DFT results

With r²SCAN+rVV10, we obtain for Pb6SSeTe4 [Cm] (-2% biaxial strain in the (100) plane) a strain-induced change in total energy of 10.41 meV atom⁻¹ and an average of the two in-plane principal stresses (tension taken as positive) of -2.851 GPa.
With MACE-MPA-0 (machine-learned potential), we obtain for AgGa<sub>2</sub>PSe<sub>2</sub> [#119] (-0.5% biaxial strain in the (001) plane) a strain-induced change in total energy of 0.257 meV atom⁻¹ and an average of the two in-plane principal stresses (tension taken as positive) of -0.343 GPa.
With MACE-MPA-0 (machine-learned potential), we obtain for the rhodium tin telluride RhSnTe [#14] (+1.5% biaxial strain in the (010) plane) a strain-induced change in total energy of 4.412 meV atom⁻¹ and an average of the two in-plane principal stresses (tension taken as positive) of 1.996 GPa.
With PET-OMat-S (machine-learned potential), we obtain for the potassium sodium niobium oxide K<sub>3</sub>NaNb<sub>4</sub>O<sub>12</sub> [#229] (-3.6% biaxial strain in the (111) plane) a strain-induced change in total energy of 33.38 meV atom⁻¹ and an average of the two in-plane principal stresses (tension taken as positive) of -11.50 GPa.